| Crystal | Symmetry | Case | Functional | Result |
|---|---|---|---|---|
| GaAl3N3P | Cm | -1.5% biaxial strain in the (010) plane | DFT (PBEsol) | minimum optical phonon frequency ω_min at the Γ point (imaginary modes negative) 132.5 cm-1 |
| Ni3Sn2Pb | R32 | - | DFT (PBEsol) | minimum optical phonon frequency ω_min at the Γ point (imaginary modes negative) 76.74 cm-1 |
| monoclinic ordered ZnS0.6Te0.4 | C2, No. 5 | uniaxial strain ε = +3% along [010] | DFT (PBEsol) | minimum optical phonon frequency ω_min at the Γ point (imaginary modes negative) 72.57 cm-1 |
| cubic Rh7Al | Fm-3m, No. 225 | - | PET-OMat-S (machine-learned potential) | minimum optical phonon frequency ω_min at the Γ point (imaginary modes negative) 107.5 cm-1 |
| tetragonal SnSi5 | I-4m2, No. 119 | - | WC | minimum optical phonon frequency ω_min at the Γ point (imaginary modes negative) 80.28 cm-1 |
| tetragonal La4Ag3Zn | P4/mmm, No. 123 | under 8 GPa pressure | hybrid DFT (HSE06) | minimum optical phonon frequency ω_min at the Γ point (imaginary modes negative) 46.34 cm-1 |
| Co2AlSi2 | P-3m1 | - | PET-OMat-S (machine-learned potential) | minimum optical phonon frequency ω_min at the Γ point (imaginary modes negative) 198.6 cm-1 |
| tetragonal CaGa2SiN4 | I-42m, No. 121 | - | r2SCAN+D3(BJ) | minimum optical phonon frequency ω_min at the Γ point (imaginary modes negative) 200.7 cm-1; average high-frequency dielectric constant 5.334; long-wavelength refractive index n∞ averaged over polarisation directions 2.309; birefringence n∥ − n⊥ relative to the optic axis -0.057 |